DFT results

Crystal  Case  Functional  Remark  Result
surface reaction C6H6(ads) → cyclo[CCHCHCHCHCH](ads) + H(ads) on Rh(111)  -  optB88-vdW//rev-vdW-DF2  not checked against measurements  ΔEr (each adsorbed species calculated separately) 0.72 eV
reaction SiCl* + H* → HCl* + Si* on Si-terminated NbSi2(10-12)  -  r2SCAN+rVV10//rev-vdW-DF2  not checked against measurements  ΔEr (each adsorbed species calculated separately) 1.75 eV
dissociation of adsorbed HCOO into adsorbed HCO and O on W(110)  -  RPBE//rev-vdW-DF2  not checked against measurements  ΔEr (each adsorbed species calculated separately) -1.67 eV
reaction Mo((CH3)3CN)2(C2H5)Cl* + H* → Mo((CH3)3CN)2Cl* + C2H6* on Mo(110)  -  optB88-vdW//rev-vdW-DF2  this method puts whole depositions too far uphill; a bond is so stretched that an adsorbate may be little more than its pieces  ΔEr (each adsorbed species calculated separately) 0.29 eV
SiOCH model surface of methylated a-SiO2 (2.8 Si-CH3/nm², 1.4 OH/nm²)  reaction O-H* + HfI4 → O-HfI3* + HI, 1.45 nm² supercell  r2SCAN+rVV10  not checked against measurements; one patch of a glass that a learned potential made; the slab may have a lower form  E(adsorbed products) − E(separated reactants) -0.76 eV; overall energy change of reaction from isolated reactants to isolated products -0.38 eV; energy of the separated products relative to the separated reactants, with surface annealing -0.56 eV; energy required to desorb the gaseous product 0.38 eV
breakup of surface-bound SiBr2Cl into surface-bound SiBrCl and Br fragments on (021)-oriented, Si-terminated C49 TiSi2 (crystal axes chosen so that a < c < b)  -  r2SCAN+rVV10//rev-vdW-DF2  not checked against measurements  ΔEr (each adsorbed species calculated separately) -0.81 eV
H-covered Si(001)-2×1, with its top three layers of Ge  reaction H* + H* → H2(g) (recombinative desorption) at neighbouring atoms of two dimers in one row (Ge-H and Ge-H), 2.36 nm² surface cell  HSE06-D3(BJ)//r2SCAN+rVV10 with a ωB97M-V cluster correction  not checked against measurements  overall reaction energy, products separated 1.81 eV
dissociation of cyclo[CH(SiCl2)CHCHCHCH]* into cyclo[CH(SiCl)CHCHCHCH]* and Cl* on the Si-terminated (011) surface of MnP-type RhSi (axes b < a < c)  -  r2SCAN+rVV10//rev-vdW-DF2  not checked against measurements  ΔEr (each adsorbed species calculated separately) 0.17 eV
F/Si(100)-(2×1) with F-Si-Si-F dimers  etch step (*Si)2(*SiF)SiF + F2(g) → (*Si)2SiF2 + *SiF2 (F2 breaking the Si-Si dimer bond; biaxially strained by +2%), 1.23 nm² surface cell  RPBE//r2SCAN+rVV10  not checked against measurements  energy change on forming the product from the separated reactants -7.43 eV
MoSi2(10-11) surface reaction C2H5* → C2H4* + H* (hexagonal crystal structure, Si-terminated slab)  -  optB88-vdW//rev-vdW-DF2  not checked against measurements  ΔEr (each adsorbed species calculated separately) -0.09 eV
Cu(P(CH3)3)(acac)* → Cu(acac)* + P(CH3)3* on the Cu(111) surface  acac: acetylacetonate  rev-vdW-DF2  this method puts whole depositions too far uphill  ΔEr (each adsorbed species calculated separately) -0.07 eV
decomposition of adsorbed Mo(NH)(CO)3 to adsorbed Mo(NH)(CO)2 and CO over the Mo/N-terminated (001) surface of β-Mo2N  -  r2SCAN+rVV10//rev-vdW-DF2  this method puts whole depositions too far uphill  ΔEr (each adsorbed species calculated separately) -0.21 eV
reaction Ru(cymene)(tmm)* + O* → Ru(cymene)* + CH2C(CH2)CH2O* on Ru(0001)  cymene: p-cymene, tmm: trimethylenemethane  optB88-vdW//rev-vdW-DF2  this method puts whole depositions too far uphill  ΔEr (each adsorbed species calculated separately) -1.77 eV
amorphous SiOCN with 11% H (modelled as Si40O40N18C10H14)  reaction Si-C + NH3 → Si-NH2 + H-C of one molecule with one Si-C bond, at one 1.86 Å bond picked as typical, with the attacked Si bonded to 2 O, 1 N and 1 C, and the leaving C to 2 H and 2 Si at angles of 109°, 110° and 112° to the bond  rev-vdW-DF2 on r2SCAN+rVV10 geometries  the same calculation in r2SCAN+rVV10 missed its lab check on reaction energies; the glass is a bond-switching model  net reaction energy E_rxn (reference: molecule in vacuum and empty glass matrix, negative values favorable) 0.45 eV
surface reaction Al(CH3)2ClF_ads → Al(CH3)ClF_ads + CH3_ads on Al3Ta(110), Al termination  -  RPBE//rev-vdW-DF2  this method puts whole depositions too far uphill  ΔEr (each adsorbed species calculated separately) -0.06 eV
CH3NH2* → CH3* + NH2* on N/Ti-terminated TiN(100)  -  RPBE//rev-vdW-DF2  not checked against measurements  ΔEr (each adsorbed species calculated separately) 0.10 eV
the reaction CH3CH2O* → CH3CHO* + H* on Co(0001)  -  rev-vdW-DF2  not checked against measurements  ΔEr (each adsorbed species calculated separately) 0.31 eV
β-ZrF4(100) with one added ZrF4 unit  ligand transfer F* + Al(CH3)3 → CH3* + AlF(CH3)2, which hands CH3 to the added Zr atom (originally bonded to 6 F), 1.54 nm² cell  ωB97M-V//r2SCAN+rVV10  not checked against measurements; the product has a lower form  ΔEr from isolated reactants to desorbed products 0.89 eV; ΔE_des of the gaseous product 2.47 eV
*Al(Me-amd)I → *Al(Me-amd) + *I on IrAl(110) (Al/Ir termination)  Me-amd: N,N'-dimethylacetamidinate  rev-vdW-DF2  this method puts whole depositions too far uphill  ΔEr (each adsorbed species calculated separately) -0.31 eV
reaction N2* → 2 N* on Al-terminated θ-CuAl2(001)  -  RPBE//rev-vdW-DF2  not checked against measurements; the surface itself rearranges  ΔEr (each adsorbed species calculated separately) -2.57 eV
the reaction SiF* → F* + Si* on Si-terminated Mo3Si(110)  -  RPBE//rev-vdW-DF2  not checked against measurements  ΔEr (each adsorbed species calculated separately) -0.02 eV
reaction Ni(dmap)* → Ni(CH3N(CH2)CH2CH(CH3)O)* + H* on Ni-terminated δ-Ni2Si(100) (axes b < a < c)  dmap: 1-dimethylamino-2-propoxide  optB88-vdW//rev-vdW-DF2  this method puts whole depositions too far uphill  ΔEr (each adsorbed species calculated separately) 0.71 eV
the reaction Ru(acac)2(CO)* → Ru(acac)2* + CO* on Al-terminated RuAl(100)  acac: acetylacetonate  rev-vdW-DF2  this method puts whole depositions too far uphill  ΔEr (each adsorbed species calculated separately) 0.85 eV
CH3CHCHC(ads) → CH2CHCHC(ads) + H(ads) on Al3Sc(111) with mixed Al/Sc termination  -  optB88-vdW//rev-vdW-DF2  not checked against measurements  ΔEr (each adsorbed species calculated separately) -0.13 eV
the reaction IrF* → Ir* + F* on Ir(211) precovered with 7.3 CO per nm²  1.09 nm² cell  rev-vdW-DF2  this method puts whole depositions too far uphill; the layer rearranges into a higher form than its reference, and a lower one may exist; the layer rearranges into a lower form than its reference; the layer has a lower arrangement that the search missed  ΔEr (each adsorbed species calculated separately) 0.63 eV
the reaction CH3CCC(CH3)O* → CH3CCCCH3* + O* on Al/Rh-terminated RhAl(110)  -  optB88-vdW//rev-vdW-DF2  not checked against measurements  ΔEr (each adsorbed species calculated separately) 0.08 eV
Al(N(CH3)2)2* → Al(N(CH3)2)* + N(CH3)2* on the Al/Co-terminated CoAl(110) surface  -  RPBE//rev-vdW-DF2  this method puts whole depositions too far uphill  ΔEr (each adsorbed species calculated separately) -0.06 eV
SiBrI2_ads → SiBrI_ads + I_ads on silicon-terminated tetragonal WSi2(112)  -  RPBE//rev-vdW-DF2  not checked against measurements  ΔEr (each adsorbed species calculated separately) -0.68 eV
amorphous HfO2 with 6.7 OH per nm²  reaction OH* + PhPO3H2 → C6H6O3P* + H2O (with further changes of bonds; PhPO3H2 = phenylphosphonic acid), 1.19 nm² cell  r2SCAN+rVV10  not checked against measurements; one patch of a glass that a learned potential made; other bonds change too  overall energy change of reaction from isolated reactants to isolated products -2.27 eV
H2O* + Cl* -> HCl* + OH* step on the Si-terminated Mo5Si3(110) slab  -  rev-vdW-DF2  not checked against measurements  ΔEr (each adsorbed species calculated separately) 0.83 eV
amorphous silicon oxycarbide with 9% C and no H (modelled as Si42C10O64)  reaction Si-C + H2O → Si-OH + H-C of one molecule with one Si-C bond, at one 1.94 Å bond picked for a low transition state, with the attacked Si bonded to 3 O and 1 C, and the leaving C to 4 Si at angles of 106°, 110° and 114° to the bond  r2SCAN+rVV10  this method missed its lab check on reaction energies; the glass is a bond-switching model  net reaction energy E_rxn (reference: molecule in vacuum and empty glass matrix, negative values favorable) -1.40 eV
CH3I(ads) → CH3(ads) + I(ads) on CoSi(100) with mixed Co/Si termination  -  r2SCAN+rVV10//rev-vdW-DF2  not checked against measurements; the slab's lower magnetic state isn't used  ΔEr (each adsorbed species calculated separately) -1.21 eV